- tetragonal Ta8Rh2GaSn [P422, #89]: HSEsol+SOC near-Fermi-level density of states (DOS, window half-width ≈ 0.4 eV) 0.679 states/eV per atom